1. cyclo[CH(SiCl)CHCHCHCH]* -> (Cp)* + SiCl* on Si-terminated TaSi2(10-12): rev-vdW-DF2 (remark: this method missed its lab check) forward barrier E_a,fwd, referenced to the adsorbed reactant 0.70 eV
2. single Mo adatom on Cu(111) with 0.25 ML Bi substituted into the top layer: r2SCAN+rVV10 (remark: this method missed its lab check on metal adatoms; the adatom is metastable, as it's lower once it enters or rearranges the surface; functionals disagree on its spin; the added element's arrangement is assumed) energy of adsorption from the free atom (negative for stable adsorption) -2.540 eV